First-principles data

HISS predicts that an Au interstitial (Au_i) in alpha-quartz silica [P3221, no. 154] (total magnetic moment 1 μB for q = 0 and 0 μB for q = -1, metastable configuration at q = -1) (remark: one charge is never the lowest (negative U); such values missed their lab check) has a ΔE_rel at q = 0, initial geometry q = -1 of 1.32 eV, a Huang–Rhys factor on the q = 0 potential energy surface, starting from the q = -1 structure of 40, a ħω_eff, charge state q = 0, along the 0/-1 configuration coordinate of 27 meV, a ΔE_rel at q = -1, initial geometry q = 0 of 1.52 eV, a Huang–Rhys factor on the q = -1 potential energy surface, starting from the q = 0 structure of 40 and a ħω_eff, charge state q = -1, along the 0/-1 configuration coordinate of 32 meV.

r2SCAN gives Ga at the Al position (GaAl) in corundum (alumina) (total magnetic moment 1 μB for q = -1 and 0 μB for q = -2) (remark: one charge is never the lowest (negative U); such values missed their lab check) a ΔE_rel at q = -1, initial geometry q = -2 of 1.66 eV, a Huang–Rhys factor on the q = -1 potential energy surface, starting from the q = -2 structure of 38, a ħω_eff, charge state q = -1, along the -1/-2 configuration coordinate of 37 meV, a ħω_eff, charge state q = -2, along the -1/-2 configuration coordinate of 38 meV and an emission bandwidth at 0 K for hole capture by a center of charge -2 of 0.70 eV.

HISS gives an O vacancy defect (VO) in IGZO [P2/m, no. 10] (cation-ordered structure, O site coordinated by 3 In + 1 Zn, average distance 2.12 Å, total magnetic moment 0 μB for q = +2 and 1 μB for q = +1, metastable configuration for q = +2) (remark: one charge is never the lowest (negative U); from an extrapolated curve; such values missed their lab check) a ΔE_rel at q = +1, initial geometry q = +2 of 0.95 eV and a Huang–Rhys factor on the q = +1 potential energy surface, starting from the q = +2 structure of 37.

DD-r2SCAN predicts that a C interstitial (C_i) in monoclinic gallium oxide (total magnetic moment 0 μB for q = +4 and 1 μB for q = +3) (remark: one charge is never the lowest (negative U); from an extrapolated curve; such values missed their lab check) has a ΔE_rel at q = +3, initial geometry q = +4 of 1.98 eV and a Huang–Rhys factor on the q = +3 potential energy surface, starting from the q = +4 structure of 40.

DD-r2SCAN gives F at the C position (FC) in 4H-silicon carbide (C k-site, spin moment 0 μB at q = +3, 1 μB at q = +2, not the ground-state structure at q = +3 but a metastable one) (remark: one charge is never the lowest (negative U); such values missed their lab check) a ΔE_rel at q = +3, initial geometry q = +2 of 0.82 eV, a Huang–Rhys factor on the q = +3 potential energy surface, starting from the q = +2 structure of 24, a ħω_eff, charge state q = +3, along the +3/+2 configuration coordinate of 31 meV, a ΔE_rel at q = +2, initial geometry q = +3 of 0.43 eV, a Huang–Rhys factor on the q = +2 potential energy surface, starting from the q = +3 structure of 11 and a ħω_eff, charge state q = +2, along the +3/+2 configuration coordinate of 33 meV.

HSE06 predicts that W at the Hf position (WHf) in monoclinic hafnium oxide [P21/c, no. 14] (total magnetic moment 2 μB for q = -2 and 1 μB for q = -3, metastable configuration at q = -2) (remark: one charge is never the lowest (negative U); the same atoms are lower as another defect; such values missed their lab check) has a ΔE_rel at q = -2, initial geometry q = -3 of 1.29 eV.

DD-r2SCAN predicts that the Sb-Cl pair (Sb_Si–Cl_i) in c-silicon (total magnetic moment 1 μB for q = +1 and 0 μB for q = 0, metastable configuration at q = 0) (remark: one charge is never the lowest (negative U); the pair isn't bound at some charges; such values missed their lab check) has a ΔE_rel at q = +1, initial geometry q = 0 of 0.28 eV and a ΔE_rel at q = 0, initial geometry q = +1 of 0.24 eV.

DD-r2SCAN gives interstitial C in diamond-cubic Ge [Fd-3m] (net spin 1 μB at charge +1 and 0 μB at charge 0) (remark: the spin is unsure; such values missed their lab check) a ΔE_rel at q = +1, initial geometry q = 0 of 0.25 eV, a Huang–Rhys factor on the q = +1 potential energy surface, starting from the q = 0 structure of 12, a ħω_eff, charge state q = +1, along the +1/0 configuration coordinate of 20 meV, a ΔE_rel at q = 0, initial geometry q = +1 of 0.12 eV, a Huang–Rhys factor on the q = 0 potential energy surface, starting from the q = +1 structure of 8.4 and a ħω_eff, charge state q = 0, along the +1/0 configuration coordinate of 14 meV.

r2SCAN gives a vacancy of Si in β-Si3N4 [P63/m] (net spin 1 μB at charge -3 and 0 μB at charge -4) (remark: an unsure charge correction; such values missed their lab check) a ΔE_rel at q = -3, initial geometry q = -4 of 0.66 eV, a Huang–Rhys factor on the q = -3 potential energy surface, starting from the q = -4 structure of 9.8, a ħω_eff, charge state q = -3, along the -3/-4 configuration coordinate of 56 meV, a ΔE_rel at q = -4, initial geometry q = -3 of 0.79 eV, a Huang–Rhys factor on the q = -4 potential energy surface, starting from the q = -3 structure of 11 and a ħω_eff, charge state q = -4, along the -3/-4 configuration coordinate of 62 meV.

HSE06 predicts that the vacancy-H pair (Vac_Ga–H_i) in wurtzite gallium nitride (total magnetic moment 2 μB for q = 0 and 1 μB for q = -1) (remark: the spin is unsure; such values missed their lab check) has a ΔE_rel at q = 0, initial geometry q = -1 of 0.50 eV, a Huang–Rhys factor on the q = 0 potential energy surface, starting from the q = -1 structure of 12, a ħω_eff, charge state q = 0, along the 0/-1 configuration coordinate of 34 meV, a ΔE_rel at q = -1, initial geometry q = 0 of 0.57 eV, a Huang–Rhys factor on the q = -1 potential energy surface, starting from the q = 0 structure of 13 and a ħω_eff, charge state q = -1, along the 0/-1 configuration coordinate of 36 meV.

HISS gives In on Zr's site in monoclinic ZrO2 [P21/c] (net spin 1 μB at charge 0 and 0 μB at charge -1) (remark: the same atoms are lower as another defect; from an extrapolated curve; such values missed their lab check) a ΔE_rel at q = 0, initial geometry q = -1 of 1.33 eV and a Huang–Rhys factor on the q = 0 potential energy surface, starting from the q = -1 structure of 34.

HSE06 gives a vacancy of O next to a vacancy of O in bixbyite In2O3 [Ia-3] (net spin 1 μB at charge +3 and 0 μB at charge +2, in a metastable form at charge +3) (remark: one charge is never the lowest (negative U); the pair isn't bound at some charges; such values missed their lab check) a ΔE_rel at q = +3, initial geometry q = +2 of 0.71 eV, a Huang–Rhys factor on the q = +3 potential energy surface, starting from the q = +2 structure of 27, a ħω_eff, charge state q = +3, along the +3/+2 configuration coordinate of 21 meV, a ΔE_rel at q = +2, initial geometry q = +3 of 0.62 eV, a Huang–Rhys factor on the q = +2 potential energy surface, starting from the q = +3 structure of 23 and a ħω_eff, charge state q = +2, along the +3/+2 configuration coordinate of 20 meV.

r2SCAN+rVV10 with HSE06 band edges gives an O interstitial (O_i) in orthorhombic germanium selenide (remark: a lower state may be missing; unreliable, as a larger cell changes the relaxation energy greatly) a Franck-Condon shift dFC for capture of a hole by a center of charge -2 of 0.56 eV.

HSE06 gives Y on Al's site next to a vacancy of Al in wurtzite AlN [P63mc] (net spin 1 μB at charge -2 and 0 μB at charge -3, in a metastable form at charge -3) (remark: such values missed their lab check) a ΔE_rel at q = -2, initial geometry q = -3 of 1.08 eV, a Huang–Rhys factor on the q = -2 potential energy surface, starting from the q = -3 structure of 20, a ħω_eff, charge state q = -2, along the -2/-3 configuration coordinate of 48 meV, a ΔE_rel at q = -3, initial geometry q = -2 of 0.93 eV, a Huang–Rhys factor on the q = -3 potential energy surface, starting from the q = -2 structure of 20 and a ħω_eff, charge state q = -3, along the -2/-3 configuration coordinate of 41 meV.

DD-r2SCAN predicts that Tc at the Si position (TcSi) in zincblende Si0.5Ge0.5 [F-43m, no. 216] (chemically ordered alloy, total spin moment of 2 μ_B in the +1 charge state and 1 μ_B in the 0 charge state) (remark: such values missed their lab check) has a ΔE_rel at q = +1, initial geometry q = 0 of 0.06 eV, a Huang–Rhys factor on the q = +1 potential energy surface, starting from the q = 0 structure of 2.7, a ħω_eff, charge state q = +1, along the +1/0 configuration coordinate of 24 meV, a ΔE_rel at q = 0, initial geometry q = +1 of 0.07 eV, a Huang–Rhys factor on the q = 0 potential energy surface, starting from the q = +1 structure of 2.7 and a ħω_eff, charge state q = 0, along the +1/0 configuration coordinate of 25 meV.

HISS gives a Si vacancy defect (VSi) in hafnium silicate [I41/amd, no. 141] (total magnetic moment 1 μB for q = -3 and 0 μB for q = -4, metastable configuration at q = -4) (remark: one charge is never the lowest (negative U); such values missed their lab check) a ΔE_rel at q = -3, initial geometry q = -4 of 1.78 eV, a Huang–Rhys factor on the q = -3 potential energy surface, starting from the q = -4 structure of 63, a ħω_eff, charge state q = -3, along the -3/-4 configuration coordinate of 25 meV, a ΔE_rel at q = -4, initial geometry q = -3 of 1.80 eV, a Huang–Rhys factor on the q = -4 potential energy surface, starting from the q = -3 structure of 64 and a ħω_eff, charge state q = -4, along the -3/-4 configuration coordinate of 25 meV.

HSE06 predicts that an O vacancy defect (VO) in ordered Hf0.5Zr0.5O2 [Pc, no. 7] (on the O sublattice with 2 Hf and 2 Zr neighbours, average bond length 2.19 Å, total magnetization 0 μB for q = 0 and 1 μB for q = -1, in a metastable structure at q = 0) (remark: from an extrapolated curve; such values missed their lab check) has a ΔE_rel at q = -1, initial geometry q = 0 of 0.74 eV and a Huang–Rhys factor on the q = -1 potential energy surface, starting from the q = 0 structure of 19.